Task: estimate the HSE06 hybrid DFT result for the (101) surface of Y5Ag [P4/mmm] (13.6 Å film).
Answer: electronic density of states near the Fermi level (within about 0.2 eV) 1.206 states/eV per atom

Task: estimate the DFT (PBEsol) result for a tin substitutional on silicon in C40 WSi2 (2.78% Sn doping) (remark: doubtful: the cell isn't fully relaxed).
Answer: calculated electronic gap between occupied and empty levels 0.000 eV

Q: What does r2SCAN meta-GGA give for the (10-10) face of IrGa2 [P-62m] (film 18.4 angstroms in thickness)?
A: The electronic density of states near the Fermi level (within about 0.2 eV) is 0.337 states/eV per atom.

Task: estimate the DFT (PBEsol) result for Pt4PdZn5 [P4/mmm].
Answer: E_f -0.57 eV atom⁻¹

Q: What does MS-B86bl give for a gold substitutional on tin in Cu3Sn [P63/mmc] (16.7% Au doping)?
A: The electronic density of states near the Fermi level (within about 0.4 eV) is 0.292 states/eV per atom.

Task: estimate the r2SCAN meta-GGA result for a mercury substitutional on cadmium in ordered Cd0.25Zn0.75Se0.5Te0.5 [P3m1] (on 1 of 4 sublattice sites).
Answer: substitutional energy 0.84 eV

Q: What does PET-OMAD-S (machine-learned potential) give for the neutral nitrogen interstitial in BaPtPd2Ga4 [R-3m] (32-atom supercell, referenced to the pure elements)?
A: The E_f is 0.85 eV.

Q: What does r2SCAN meta-GGA give for the (11-20) face of RbMoTeO6 [P312] (film 10.7 angstroms in thickness)?
A: The mean nearest-neighbor separation is 1.952 angstrom, the distance between the top and bottom atomic planes of the slab is 10.39 angstrom and the shortest interatomic distance is 1.707 angstrom.

Q: What does HISS give for the (010) face of Y6SbTe3S2 [C2/m] (film 18.5 angstroms in thickness)?
A: The electronic density of states near the Fermi level (within about 0.2 eV) is 0.414 states/eV per atom.

Q: What does DFT (PBEsol) give for a neutral As-on-Ga antisite (next to 2 As and 2 Sb) in Ga2Al2AsSb3 [Pmm2] (32-atom cell)?
A: The calculated largest gap near EF is 0.201 eV and the calculated electronic gap between occupied and empty levels is 0.201 eV.

Q: What does PET-OMat-S (machine-learned potential) give for CoPt7Ge4 [Pm]?
A: The polycrystalline shear modulus in the Voigt-Reuss-Hill approximation is 23.05 GPa, the VRH-averaged elastic modulus E is 65.91 GPa, the highest Γ-point phonon frequency of the simulation cell is 244.3 cm^-1, the Hill-averaged Poisson ratio is 0.430, the polycrystalline longitudinal sound velocity is 3.484 km/s and the isotropic aggregate VS is 1.222 km/s.

Q: What does PET-OMat-S (machine-learned potential) give for NbRu2NiAl2 [Amm2]?
A: The E_f is -0.53 eV atom⁻¹.

Task: estimate the HSE06 hybrid DFT result for a neutral N interstitial in SrAg3Al2 [Cmcm] (24-atom cell, from the pure elements) (remark: doubtful: it includes the strain energy of another functional's geometry).
Answer: E_f -0.15 eV

Task: estimate the r2SCAN meta-GGA result for a carbon substitutional on oxygen (site 4 of 4) in andalusite (Al2SiO5) (on 1 of 20 sublattice sites).
Answer: substitutional energy 9.05 eV

Task: estimate the HSE06 hybrid DFT result for ordered Mg0.5Cd0.25Hg0.25Te0.75Se0.25 [P1].
Answer: calculated VBM–CBM gap 1.85 eV

Q: What does r2SCAN meta-GGA give for a substitutional magnesium impurity (12-fold site) in Cr [Pm-3n] (6.25% Mg doping)?
A: The electronic density of states near the Fermi level (within about 0.4 eV) is 0.860 states/eV per atom.

Q: What does DFT-LDA give for neutral antisite iridium on the germanium sublattice in CuIrGeS4 [Imma] (28-atom supercell, referenced to the pure elements) (remark: doubtful: it includes the strain energy of another functional's geometry)?
A: The E_f is 0.42 eV.

Q: What does DFT (PBEsol) give for the (001) face of CoNi4 [I4/m] (film 3.5 angstroms in thickness)?
A: The work function is 5.07 eV.

Q: What does r2SCAN meta-GGA give for Pb substituting for Sn in Cu2CdSnS2Se2 [Fmm2] (1 in 4)?
A: The substitutional energy is 0.66 eV.

Task: estimate the DFT (PBEsol) result for a neutral Pt vacancy in CaPt3B [P-31m] (30-atom cell, from the pure elements).
Answer: E_f 2.42 eV

Q: What does r2SCAN meta-GGA give for WO3 [P-421m]?
A: The calculated largest gap near EF is 1.651 eV and the calculated electronic gap between occupied and empty levels is 1.651 eV.
Experimentally, WO3 (phase not stated) has a band gap of 2.7 eV (indirect, approximate).

Task: estimate the DFT (PBEsol) result for ordered AgInS0.5Se1.5 [C2].
Answer: volume per atom 26.3 Å^3/atom

Task: estimate the r2SCAN meta-GGA result for the (101) face of NiGe4 [P4/nbm] (film 5.7 angstroms in thickness).
Answer: work function 4.74 eV

Task: estimate the DFT (PBEsol) result for an aluminum substitutional on indium in Y4Zn3In [R-3m] (on 1 of 4 sublattice sites).
Answer: substitutional energy 0.21 eV

Q: What does rVV10 give for Li substituting for Mg (site 2 of 2) in Mg2ZnSn5O8 [Pmm2] (1 in 4)?
A: The substitutional energy is 1.25 eV.

Task: estimate the HSE06 hybrid DFT result for the (10-10) face of TaCo3 [P63/mmc] (film 8.8 angstroms in thickness).
Answer: calculated VBM–CBM gap 0.00 eV

Q: What does optPBE-vdW give for a neutral barium monovacancy in BaInO3 [Pm-3m] (35-atom supercell, referenced to the pure elements) (remark: doubtful: it includes the strain energy of another functional's geometry)?
A: The E_f is 9.41 eV.

Task: estimate the DFT (PBEsol) result for the (0001) face of Cu3Si [P63/mmc] (film 6.1 angstroms in thickness).
Answer: surface energy 1.36 J/m^2

Q: What does HSE06+D3 give for a sheet of Sn3GeS4Se4 [Pm] (1 layer)?
A: The CBM depth below vacuum is 5.19 eV.

Task: estimate the HSE12s result for La3NiCu3 [C2/m].
Answer: electronic density of states near the Fermi level (within about 0.4 eV) 0.605 states/eV per atom

Q: What does HSE06 hybrid DFT give for a silver substitutional on indium in ZnIn2 [Fm-3m] (on 1 of 16 sublattice sites) (remark: doubtful)?
A: The electronic density of states near the Fermi level (within about 0.4 eV) is 0.334 states/eV per atom.

Task: estimate the HSE06 hybrid DFT result for NaYTl2Cl6 [R-3].
Answer: lattice parameter a 7.601 angstrom, unit-cell edge length c 18.17 angstrom, density 4.018 g cm⁻³, mean nearest-neighbor separation 2.776 angstrom and shortest interatomic distance 2.634 angstrom